Calculated properties

Cd on Ga's site in β-Ga2O3 (space group C2/m) (charge 0, spin 1/2, on the Ga site with 6 O at a mean 2.00 Å, about C1 symmetry, nucleus: Ga with 6 O at 1.94 to 2.03 Å, 2.02 Å from the atom with the most spin) was studied in DFT-HSE06 (remark: the isotropic part lacks core polarization), where its principal value of A(⁶⁹Ga) closest to zero equals -44.9 MHz, its ⁶⁹Ga A-tensor eigenvalue of intermediate magnitude equals -45.4 MHz and its largest-magnitude principal value of the ⁶⁹Ga hyperfine tensor equals -45.5 MHz.